DFT results

According to r2SCAN, YScTe<sub>4</sub> (space group C2/c) has a formation energy of -1.25 eV per atom. At the PET-OMat-S (machine-learned potential) level, NbCr5Mo6 (space group Immm) shows a bulk modulus of 229 GPa. At the PBEsol level, 2H delafossite CuAlO<sub>2</sub> (shear strain of +4.5% between the [1-100] and [0001] directions) shows an energy relative to the unstrained cell of 2.399 meV/atom and a shear stress of 1.720 GPa. According to MACE-MPA-0 (machine-learned potential), SrPd<sub>5</sub>Ge<sub>2</sub> (space group Immm) (pressure: 6 GPa) has a volume of 17.4 Å³ per atom. At the SCAN level, V<sub>3</sub>B<sub>2</sub> (space group P4/mbm) (biaxially strained by +1.6% in the (001) plane, cell otherwise fixed) shows a reflectance at 589 nm of 53.68 %, a refractive index at 589 nm of 3.607, an extinction coefficient at 589 nm of 3.150, a refractive index at 193 nm of 1.610 and an extinction coefficient at 193 nm of 2.542. According to PBEsol, BaPbHf<sub>2</sub>O<sub>6</sub> (space group Pmm2) has a mean electron effective mass of 0.95 electron masses. At the r2SCAN level, MoZr5N5 (space group C2/m) (on the lattice of HfZr5N5) shows a mean distance to the nearest neighbour of 2.240 Å and a mean distance from the Mo site to its 6 nearest neighbours of 2.309 Å. According to MS-PBEl, Co<sub>2</sub>PtSnGe (space group Amm2) (pressure: 6 GPa) has a net magnetic moment of 0.00 μB per atom.